Computed values

Crystal  Space group  System  Method  Remark  Result
scheelite-type RbIO4  -  hydrogen at an interstitial site (H_i)  r2SCAN with HSE06 band edges  -  (+/0) CTL above the VBM 2.80 eV; (+/0) CTL below the CBM 1.77 eV; (0/−) CTL above the VBM 2.85 eV; (0/−) CTL below the CBM 1.72 eV
Hg3ZnS4  P-43m  interstitial S  r2SCAN+rVV10 with HSE06 band edges  further charges may be stable  (4+/2+) CTL above the VBM 0.09 eV; (4+/2+) CTL below the CBM 0.95 eV; (2+/+) CTL above the VBM 0.53 eV; (2+/+) CTL below the CBM 0.52 eV; (+/0) CTL above the VBM 0.63 eV; (+/0) CTL below the CBM 0.42 eV